| formula | symmetry | theory | result |
|---|---|---|---|
| rhombohedral VGaCs2F6 | R-3m | r2SCAN+U | electron density of states mass 18 m_e; effective density of conduction states at 300 K 2e+21 per cm³; distance to the next conduction band of its spin 1.58 eV; distance to the conduction bottom of the other spin 1.20 eV; hole density of states mass 25 m_e; effective density of valence states at 300 K 3.1e+21 per cm³ |
| monoclinic TiPaRbO5 | C2/c | DFT-r2SCAN | electron density of states mass 33 m_e; effective density of conduction states at 300 K 4.8e+21 per cm³; distance to the next conduction band 0.00 eV; hole mass 2.4 m_e; hole density of states mass 3.2 m_e; effective density of valence states at 300 K 1.4e+20 per cm³ |
| tetragonal ZnMg30SrO32 | P4/mmm | DFT-r2SCAN | electron density of states mass 0.36 m_e; effective density of conduction states at 300 K 5.5e+18 per cm³; distance to the next conduction band 2.39 eV; hole mass 1.9 m_e; hole density of states mass 5.8 m_e; effective density of valence states at 300 K 3.5e+20 per cm³ |
| Cm2WN4 | Fddd | DFT-r2SCAN | electron density of states mass 0.41 m_e; effective density of conduction states at 300 K 6.5e+18 per cm³; distance to the next conduction band of its spin 1.21 eV; hole mass 1.8 m_e; hole density of states mass 3.1 m_e; effective density of valence states at 300 K 1.4e+20 per cm³ |
| triclinic YCsGe2Cl8 | P-1 | r2SCAN+rVV10 | electron density of states mass 1.9 m_e; effective density of conduction states at 300 K 6.6e+19 per cm³; distance to the next conduction band 0.37 eV; hole mass 3.6 m_e; hole density of states mass 5.5 m_e; effective density of valence states at 300 K 3.2e+20 per cm³ |
| hexagonal WTiZnBa3O9 | P63mc | DFT-r2SCAN | electron density of states mass 1.6 m_e; effective density of conduction states at 300 K 5e+19 per cm³; distance to the next conduction band 0.13 eV; hole mass 2.9 m_e; hole density of states mass 6.8 m_e; effective density of valence states at 300 K 4.5e+20 per cm³ |
| monoclinic PdCa2Cl8 | C2/m | r2SCAN+rVV10 | electron density of states mass 3.0 m_e; effective density of conduction states at 300 K 1.3e+20 per cm³; distance to the next conduction band 0.41 eV; hole mass 4.1 m_e; hole density of states mass 9.0 m_e; effective density of valence states at 300 K 6.7e+20 per cm³ |
| monoclinic YLa2K3S6 | C2/m | r2SCAN+rVV10 | electron density of states mass 1.5 m_e; effective density of conduction states at 300 K 4.6e+19 per cm³; distance to the next conduction band 0.27 eV; hole mass 1.4 m_e; hole density of states mass 2.3 m_e; effective density of valence states at 300 K 8.6e+19 per cm³ |
| monoclinic GeVTe6 | C2/m | r2SCAN+rVV10 | electron density of states mass 1.0 m_e; effective density of conduction states at 300 K 2.5e+19 per cm³; distance to the next conduction band of its spin 0.13 eV; hole mass 0.24 m_e; hole density of states mass 0.58 m_e; effective density of valence states at 300 K 1.1e+19 per cm³ |
| cubic CoBiSe | P213 | DFT-r2SCAN | electron density of states mass 4.4 m_e; effective density of conduction states at 300 K 2.3e+20 per cm³; distance to the next conduction band 0.00 eV; hole mass 0.52 m_e; hole density of states mass 2.7 m_e; effective density of valence states at 300 K 1.1e+20 per cm³ |
| orthorhombic Cu2LiKCl4 | I222 | r2SCAN+rVV10 | electron density of states mass 0.65 m_e; effective density of conduction states at 300 K 1.3e+19 per cm³; distance to the next conduction band 1.10 eV; hole mass 1.2 m_e; hole density of states mass 1.2 m_e; effective density of valence states at 300 K 3.3e+19 per cm³ |
| C4H3BF2LiNO4 | Pnma | r2SCAN+rVV10 | electron density of states mass 14 m_e; effective density of conduction states at 300 K 1.3e+21 per cm³; distance to the next conduction band 0.00 eV; hole mass 4.6 m_e; hole density of states mass 15 m_e; effective density of valence states at 300 K 1.4e+21 per cm³ |